First-principles data

formula  symmetry  system  method  remark  result
ZrTiO4 (zirconium titanate)  P2/c, No. 13  vanadium at the zirconium position, 1 in 6  GGA-PBEsol  -  total magnetic moment per cell 1 μB
Cs2TiCl3Br3  R3m, No. 160  -  GGA-PBEsol  -  a-axis lattice constant 7.395 angstrom; cell parameter along the c axis 18.02 angstrom; density ρ 3.852 g cm⁻³; mean nearest-neighbour distance 2.693 angstrom; shortest nearest-neighbor distance 2.324 angstrom
MgAg  Pm-3m, No. 221  (110) facet, 11.4 Å film  r2SCAN+D3(BJ)  doubtful: it includes the strain energy of another functional's geometry  surface formation energy 1.23 J/m²
HfTiGeSi3  C2, No. 5  -  PET-OMat-S (machine-learned potential)  -  lowest zone-center optical phonon frequency (negative if imaginary) 125.8 cm⁻¹
Ta6C2N  P312  -  PET-MAD-S 1.6 (machine-learned potential)  -  heat of formation -0.82 eV per atom
K5Cl3Br2  R-3m  -  PBE+D2  -  calculated largest energy gap near the Fermi level 4.673 eV; calculated highest occupied to lowest unoccupied eigenvalue gap 4.673 eV
Au3CuSn4  C2/m  -  MACE-MPA-0 (machine-learned potential)  -  isotropic shear modulus μ (Hill approximation) 17.32 GPa; E_Hill 48.15 GPa; Hill-averaged Poisson ratio 0.390; speed of sound (longitudinal, polycrystalline) 3.050 km/s; transverse acoustic velocity vT in polycrystalline form 1.297 km/s; θD from the mean sound velocity 154.0 K
WGeSi  I4mm, No. 107  (110) facet, 9.3 Å film  GGA-PBE  -  electronic density of states near the Fermi level (within about 0.2 eV) 0.619 states/eV per atom
Ba3P4  Fdd2, No. 43  (010) facet, 4.6 Å film  HSE06@PBE  -  ionisation energy 3.10 eV
InAlN2  I-42d, No. 122  Pb(In) defect, under +1.2% of biaxial strain in the (001) plane (on the ordered crystal's own axes), 1 in 8  MACE-MPA-0 (machine-learned potential)  -  substitutional energy 1.79 eV
CoV2Se4  C2/m  (010) surface, 8.3 Å film  GGA-PBEsol  -  work function 4.89 eV
Cu3Ni5  I4/mmm  -  GGA-PBE  -  bulk elastic modulus 172 GPa
ScRu  -  (110) film, about 9 Å thick, with Ti for the outermost Sc  LDA  -  calculated Eg 0.00 eV
Na4Mg4Sb3P  Cm  -  GGA-PBEsol  -  effective mass of electrons 0.10 m_0
hexagonal lanthanum oxide  -  (0001) facet, 6.0 Å film  GGA-PBEsol  -  ionisation energy 5.63 eV
In2Al3As5  R3m  (11-20) surface, 6.2 Å film  GGA-PBEsol  -  surface formation energy 0.70 J/m²